Formula & Theory & Remark & Rate per path of hopping along the step's foot (25 °C) [s⁻¹] & Rate per path of hopping along the step's foot (100 °C) [s⁻¹] & Rate per path of hopping along the step's foot (250 °C) [s⁻¹] & Rate per path of hopping along the step's foot (400 °C) [s⁻¹] \\
\hline
single magnesium adatom at a close-packed step of Ag(100) & transition-state theory on PBEsol with r²SCAN+rVV10's prefactor & the same calculation in r2SCAN+rVV10 missed its lab check on barriers & 9e+07 & 7.8e+08 & 9.1e+09 & 3.5e+10 \\
a single Fe adatom at a close-packed step of Ir(100) & transition-state theory on RPBE with r²SCAN+rVV10's prefactor & the same calculation in r2SCAN+rVV10 missed its lab check on barriers & 2.6 & 810 & 560000 & 2.1e+07 \\
single adatom of Zr at a step of type A (square microfacet) on Ti(0001) & transition-state theory on PBEsol & the same calculation in r2SCAN+rVV10 missed its lab check on barriers; the program warned about an electronic state & 3.1e+06 & 4.6e+07 & 1e+09 & 5.8e+09 \\
single adatom of Co at a step of type A (square microfacet) on Mg(0001) & transition-state theory on RPBE with r²SCAN+rVV10's prefactor & the same calculation in r2SCAN+rVV10 missed its lab check on barriers; the adatom is metastable, as it's lower once it enters or rearranges the surface & 2500 & 170000 & 2.2e+07 & 3.2e+08 \\
a single Mo adatom at an A step (with a square microfacet) of Pd(111) & transition-state theory on PBEsol & the same calculation in r2SCAN+rVV10 missed its lab check on barriers; the adatom is metastable, as it's lower once it enters or rearranges the surface; functionals disagree on its spin & 0.0053 & 5.2 & 14000 & 1.1e+06 \\
single chromium adatom at a close-packed step of Al(100) & transition-state theory on r²SCAN+rVV10 & this method missed its lab check on barriers & 6e+06 & 8.8e+07 & 1.9e+09 & 1e+10 \\